DFT results

* NbPt2 (space group Fd-3m), on the lattice of NbCo2: HSE12 (remark: without LO-TO splitting) top zone-centre optical mode 511 cm⁻¹
* SrLaCuGa (space group F-43m): rVV10 DOS near EF (about ±0.2 eV) 0.750 states/eV per atom, average vF 4.120 10⁵ m/s
* TiFeCoSi (space group F-43m), -0.75% biaxial strain in the (001) plane: DFT-LDA DOS near EF (about ±0.2 eV) 0.694 states/eV per atom, average vF 1.837 10⁵ m/s
* fct CoPt, +1.2% uniaxial strain along [110]: BEEF-vdW lowest zone-centre optic mode frequency (negative when imaginary) 143.6 cm⁻¹
* Zr2RuAl3 (space group R-3m): HSE06 hybrid DFT formation energy per atom -0.70 eV atom⁻¹
* KTlO2 (space group R3m): r2SCAN meta-GGA volume 15.9 Å³/atom
* Hf3ZrCN3 (space group P4/mmm): BEEF-vdW DOS near EF (about ±0.2 eV) 0.291 states/eV per atom
* Na2Ag2Cl3Br (space group P4/mmm): AM05 volume 22.3 Å³/atom
* Cd2Zn2Se3Te (space group Pm): r2SCAN meta-GGA me* 0.11 mₑ
* K2SCl6 (space group Fm-3m): r2SCAN meta-GGA formation energy per atom -1.15 eV atom⁻¹
* Ti2NiAu (space group P4mm), +2.4% biaxial strain in the (100) plane, other dimensions held: r2SCAN meta-GGA DOS near EF (about ±0.2 eV) 0.725 states/eV per atom, average vF 2.972 10⁵ m/s, elastic strain energy 17.58 meV/atom, half-trace of the in-plane stress tensor (compression negative) 7.302 GPa
* W5Ag (space group Cmmm), +2% biaxial strain in the (001) plane: r2SCAN meta-GGA lowest zone-centre optic mode frequency (negative when imaginary) -69.91 cm⁻¹
* TeSbBr (space group P3m1), on the lattice of TeAsBr: PET-OMat-S+D3(BJ) (machine-learned potential) lowest zone-centre optic mode frequency (negative when imaginary) 83.25 cm⁻¹
* ZrNi6Al (space group P4/mmm), at 16 GPa: HISS (remark: without LO-TO splitting) top zone-centre optical mode 375 cm⁻¹
* MgMnC2O6 (space group R-3), -1.5% biaxial strain in the (10-10) plane, other dimensions held: PET-OMat-S (machine-learned potential) lowest zone-centre optic mode frequency (negative when imaginary) 170.5 cm⁻¹
* MgCdSeTe (space group R3m): DFT (PBEsol) (remark: doubtful) static dielectric constant 9.4